Simulation summary

Within optB88-vdW//rev-vdW-DF2, the dissociation step O₂(a) → 2 O(a) over Rh(111) with an adlayer of 3.0 PF₃ per nm² (surface cell area 1.01 nm²) (remark: not checked against measurements) is found to have a reaction energy (each species adsorbed separately) of -2.61 eV.
N,N'-dimethylacetamidinate detachment from adsorbed Al(Me-amd)I2 on aluminum-terminated NiAl(100), leaving AlI₂* and Me-amd* (Me-amd: N,N'-dimethylacetamidinate) was studied in RPBE//rev-vdW-DF2 (remark: this method puts whole depositions too far uphill; a bond is so stretched that an adsorbate may be little more than its pieces; an adsorbate has partly split), where its reaction energy (each species adsorbed separately) equals -0.11 eV.
HCOOH* → COOH* + H* on Cp-precovered Mo(321) (2.4 Cp/nm²) (surface cell area 1.67 nm²) was studied in r²SCAN+rVV10//rev-vdW-DF2 (remark: not checked against measurements; the layer has a lower arrangement that the search missed), where its reaction energy (each species adsorbed separately) equals -0.36 eV.
the reaction CH3CH2OH* → CH3CHOH* + H* on Ru(0001) precovered with 2.9 CH2CHCH2 per nm² (1.02 nm² cell) was studied in RPBE//rev-vdW-DF2 (remark: not checked against measurements), where its reaction energy (each species adsorbed separately) equals 0.38 eV.
Within rev-vdW-DF2//r²SCAN+rVV10, the etch step ClF3(g) → ClF2 (on 2 N) + F (on 1 Si), with the surface's N-Si and N-Si parted (ClF3 breaking its Cl-F bond) on pristine (10-10) facet of β-phase Si₃N₄ (1.32 nm² surface cell) (remark: not checked against measurements) is found to have a reaction energy (from the separated reactants to the product) of -5.35 eV.
Within ωB97M-V//r²SCAN+rVV10, the reaction O-H* + (O)2AlMe* → (O)3Al* + CH4 (later ligand exchange; following O-H* + AlMe3 → O-AlMe2* + CH4 and then O-H* + O-AlMe2* → (O)2AlMe* + CH4; the grafted Al is bonded to two O and one OH of the surface) on (0001)-oriented α-Al₂O₃ with a hydroxylated surface, 15.3 bridge-bonded OH per nm² (1.37 nm² surface cell) (remark: not checked against measurements) is found to have a reaction energy (to the separated products) of 0.16 eV, a reaction energy (to the separated products, at the best site found) of 0.00 eV, a reaction energy (to the adsorbed products, before desorption) of -0.05 eV and a desorption energy of the gaseous product of 0.22 eV.
Within rev-vdW-DF2, dissociation of adsorbed HI into H* and I* on Ir(111) at an I precoverage of 5.8 nm⁻² (surface cell area 1.03 nm²) (remark: not checked against measurements) is found to have a reaction energy (each species adsorbed separately) of -0.91 eV.
Within RPBE//rev-vdW-DF2, AlH(CH₃)₂Cl* + NiCl* -> AlH(CH₃)Cl* + Ni(CH₃)Cl* on Al-terminated Ni₂Al₃ (10-11) (remark: this method puts whole depositions too far uphill) is found to have a reaction energy (each species adsorbed separately) of -0.13 eV.
Within r²SCAN+rVV10, the etch step (*Si)2GeCl2 → the surface without it + GeCl2(g) (GeCl2 leaving; once the site has reacted with 1 HCl) on Si0.5Ge0.5(100)-(2×1), with one Cl on each dimer atom (at the Ge that starts bonded to Cl at 2.17, Cl at 2.19, Si at 2.41 and Si at 2.43 Å, whose 2.43 Å bond breaks, whose 2.41 Å bond breaks, 1.22 nm² cell) (remark: not checked against measurements; includes the strain of a crowded layer; one random arrangement of the alloy) is found to have a reaction energy (to the adsorbed products, before desorption) of 1.56 eV.
the reaction Zr(CH3O)* + H* → Zr* + CH3OH* on Si-terminated ZrSi2(021) (axes c < a < b) was studied in r²SCAN+rVV10//rev-vdW-DF2 (remark: this method puts whole depositions too far uphill), where its reaction energy (each species adsorbed separately) equals 2.03 eV.
the reaction SiHOC(CH3)(CHC(CH3)(O))* → SiOC(CH3)(CHC(CH3)(O))* + H* on Pt(111) was studied in optB88-vdW//rev-vdW-DF2 (remark: not checked against measurements), where its reaction energy (each species adsorbed separately) equals 0.12 eV.
The reaction GeH2* → Ge* + H2(g) (elimination from an adsorbed fragment; the group's H leaves with one of its own H atoms) bridging the two atoms of one dimer (Ge and Ge) on H-terminated Ge(001)-(2×1) except at the reaction site (2.56 nm² surface cell) was studied in HSE06-D3(BJ)//r²SCAN+rVV10 with a ωB97M-V cluster correction (remark: not checked against measurements; the surface rearranged as it relaxed), where its reaction energy (to the separated products) equals 0.72 eV, its reaction energy (to the adsorbed products, before desorption) equals 0.68 eV and its desorption energy of the gaseous product equals 0.04 eV.
Within rev-vdW-DF2//r²SCAN+rVV10, the reaction O-Hf(C5H5)(NMe2)2* + O → O-HfO(C5H5)(NMe2)* + NMe2 (ligand's substitution by a radical; following O-H* + HfCp(NMe2)3 → O-Hf(C5H5)(NMe2)2* + HNMe2; the grafted Hf is bonded to one O of the surface) on α-cristobalite SiO2(101) with 4.9 single silanols per nm² (1.63 nm² cell) (remark: not checked against measurements) is found to have a reaction energy (from the separated reactants to the separated products) of -2.56 eV.
Within rev-vdW-DF2, the reaction Ti(N(CH3)2)2Cl2* → Ti(N(CH3)2)2Cl* + Cl* on Si/Ti-terminated Ti5Si3(0001) (remark: this method puts whole depositions too far uphill; the program warned about an electronic state) is found to have a reaction energy (each species adsorbed separately) of -1.39 eV.
Within rev-vdW-DF2, the reaction SiN(CH3)2* → N(CH3)2* + Si* on Mo/Si-terminated tetragonal MoSi2(110) (remark: not checked against measurements) is found to have a reaction energy (each species adsorbed separately) of 0.02 eV.
Within rev-vdW-DF2, the reaction NH₃* + O* → NH₂* + OH* on the Al/Ru-terminated RuAl(110) surface (remark: not checked against measurements) is found to have a reaction energy (each species adsorbed separately) of 0.40 eV.
Within r²SCAN+rVV10//rev-vdW-DF2, the reaction AlH(Cp)* → Al(Cp)* + H* on Al/Cu-terminated θ-CuAl2(101) (remark: this method puts whole depositions too far uphill) is found to have a reaction energy (each species adsorbed separately) of -0.28 eV.
the reaction Hf(CH3)2(Cp)* → Hf(CH3)(Cp)* + CH3* on Hf/N-terminated HfN(100) was studied in rev-vdW-DF2 (remark: this method puts whole depositions too far uphill), where its reaction energy (each species adsorbed separately) equals 0.25 eV.
Within rev-vdW-DF2, Si₂H₆* dissociation to 2 SiH₃* on the Si termination of Mo₃Si(110), precovered with 8.9 Si per nm² (surface cell area 1.35 nm²) (remark: not checked against measurements) is found to have a reaction energy (each species adsorbed separately) of -1.13 eV.
CoH(PF₃)₄* dissociation to Co(PF₃)₄* + H* on the CoSi₂(110) surface exposing both Co and Si was studied in rev-vdW-DF2 (remark: this method puts whole depositions too far uphill), where its reaction energy (each species adsorbed separately) equals 0.33 eV.
the reaction Cu(dmap)2* → Cu(dmap)* + dmap* on Al/Cu-terminated η2-CuAl(001) (axes b < c < a) (dmap: 1-dimethylamino-2-propoxide) was studied in RPBE//rev-vdW-DF2 (remark: this method puts whole depositions too far uphill), where its reaction energy (each species adsorbed separately) equals -1.02 eV.
The etch step HCl(g) → Cl (on 2 Zr) + H (on 1 O), with the surface's O-Zr formed (HCl splitting its H-Cl bond, starting over Zr and O) on bare (001) surface of monoclinic ZrO₂ (1.07 nm² surface cell) was studied in rev-vdW-DF2//r²SCAN+rVV10 (remark: not checked against measurements; the surface is metastable, as it has a lower form), where its reaction energy (from the separated reactants to the product) equals -1.44 eV.
Within optB88-vdW//rev-vdW-DF2, the reaction Al(CH3CH(CH2)CH3)2* + ZrCpCl3* → Al(CH3CH(CH2)CH3)2Cl* + ZrCpCl2* on Al-terminated D023-ZrAl3(110) (remark: this method puts whole depositions too far uphill) is found to have a reaction energy (each species adsorbed separately) of -0.37 eV.
The reaction Sn-O + NH3 → Sn-NH2 + H-O of one molecule with one Sn-O bond in amorphous SnO2 (at one 2.01 Å bond picked for a low transition state, with the attacked Sn bonded to 6 O, and the leaving O to 3 Sn at angles of 132° and 138° to the bond) was studied in r²SCAN on r²SCAN+rVV10 geometries (remark: the same calculation in r2SCAN+rVV10 missed its lab check on reaction energies; a learned potential made the glass; other bonds change too; the search is unsure in glasses with a metal; the attacked bond doesn't fully break), where its reaction energy (from the free gas and the empty glass, negative if favourable) equals -0.06 eV.